Calculated properties

MgCdSi2As4 in I-4
functional: r2SCAN+D3(BJ)
electron band mass: 0.23 m_e

RbAlS2 in C2/c
functional: r2SCAN+D4
electron band mass: 0.34 m_e

CsCuCdTe2 in Cmme
functional: TPSS
remark: doubtful
electron band mass: 0.45 m_e

Al4PBiSb2 in P-4m2
functional: r2SCAN-L
electron band mass: 0.13 m_e

AgZn2InSe4 in I-42m
functional: TM
electron band mass: 0.08 m_e

Hg2Mg3ZnS4Se2 in Pm
functional: r²SCAN
electron band mass: 0.15 m_e

SnPb2SiO8 in C2/m
functional: r²SCAN
electron band mass: 0.16 m_e

CdHgZn2Te4 in P-42m
functional: GLLB-SC
electron band mass: 0.06 m_e

CaPbTeBr2 in P2/m
functional: r²SCAN
electron band mass: 0.36 m_e

GaB2N2P in I-4m2
functional: r²SCAN
remark: doubtful
electron band mass: 0.47 m_e

PtSeO4 in I-4
functional: r²SCAN
electron band mass: 0.66 m_e

Se4I4BrCl3 in P1
functional: r2SCAN+D3(BJ)
remark: doubtful
electron band mass: 0.51 m_e

Na3Br2Cl in Cmcm
functional: LDA
electron band mass: 0.32 m_e

Zr4Rh4Bi3Sb in P-43m
functional: LDA
electron band mass: 1.65 m_e

CaRuO4 in I4_1/a
functional: r²SCAN
electron band mass: 1.99 m_e

Ga2TaNbO8 in Cm
functional: LDA
remark: doubtful
electron band mass: 1.69 m_e